Calculated properties

| Compound | Symmetry | Method | Result | lab value |
|---|---|---|---|---|
| B2 MgRh | - | DFT (r2SCAN) | density 7.13 g/cm³; energy above competing phases -60 meV/atom; states at Fermi level 0.45 per eV per atom | - |
| monoclinic RuAsP | No. 10 | r2SCAN+rVV10 | density 7.34 g/cm³; energy above competing phases 40 meV/atom; cohesive energy 4.98 eV/atom | RuAsP (loellingite, Pnnm): density = 7.41 g/cm³ (298 K) |
| Ba2Au3Ge5 | P4mm | DFT (r2SCAN) | density 8.91 g/cm³; cohesive energy 3.85 eV/atom; states at Fermi level 0.348 per eV per atom | - |
| orthorhombic CsNbMoO6 | No. 46 | DFT (r2SCAN) | density 4.83 g/cm³; energy above competing phases -24 meV/atom; cohesive energy 5.84 eV/atom | - |
| rhombohedral Ta2V3Ga | No. 166 | DFT (r2SCAN) | density 10.84 g/cm³; energy above competing phases 35 meV/atom; cohesive energy 5.65 eV/atom; states at Fermi level 0.99 per eV per atom | - |
| Nb2BP2O10(PO4) | P1 | DFT (r2SCAN) | density 3.20 g/cm³; energy above competing phases 87 meV/atom; cohesive energy 5.99 eV/atom | - |
| tetragonal BaGa2I4 | No. 139 | r2SCAN+rVV10 | density 4.43 g/cm³; cohesive energy 3.00 eV/atom | - |
| Ba2Nb3VO12 | P1 | DFT (r2SCAN) | density 5.41 g/cm³ | - |
| tetragonal Li2BaSiSe4 | No. 121 | DFT (r2SCAN) | density 4.06 g/cm³; energy above competing phases -13 meV/atom; cohesive energy 3.92 eV/atom | density = 4.16 g/cm³ (tetragonal, calculated from X-ray cell) |
| Cs2SnBr2Cl2 | I4/mmm | r2SCAN+rVV10 | density 3.77 g/cm³; energy above competing phases 7 meV/atom; cohesive energy 3.24 eV/atom | - |
| CuAl2-type Zr2Rh | - | DFT (r2SCAN) | density 7.95 g/cm³; energy above competing phases 7 meV/atom; cohesive energy 6.19 eV/atom; states at Fermi level 1.35 per eV per atom | - |
| SrAu2Si2 | I4/mmm | DFT (r2SCAN) | density 8.99 g/cm³; energy above competing phases 7 meV/atom; cohesive energy 4.10 eV/atom; states at Fermi level 0.30 per eV per atom | - |
| tetragonal MgRh2Al | No. 123 | DFT (r2SCAN) | density 7.68 g/cm³; energy above competing phases -15 meV/atom; cohesive energy 4.94 eV/atom; states at Fermi level 0.27 per eV per atom | - |
| hexagonal Li2O2 (lithium peroxide) | No. 189 | DFT (r2SCAN) | density 2.37 g/cm³; energy above competing phases 14 meV/atom; cohesive energy 3.72 eV/atom | Li2O2 (P63/mmc): density = 2.3 g/cm³ |
| Pb2BrCl3 | Pn-3m | r2SCAN+rVV10 | density 5.68 g/cm³; energy above competing phases 58 meV/atom; cohesive energy 3.25 eV/atom | - |
| orthorhombic Li6NiZn2Si3 | No. 44 | DFT (PBEsol) | density 3.50 g/cm³; states at Fermi level 0.22 per eV per atom | - |